Simulation summary

ordered K₁.₅Li₀.₅O (space group #72) by r2SCAN+D3(BJ) => total (electronic + ionic) dielectric constant 8.9
Cu₂HfP₂ (space group #164), pressure: 4 GPa by r2SCAN (remark: without LO-TO splitting) => highest optical phonon frequency at Γ 374 cm-1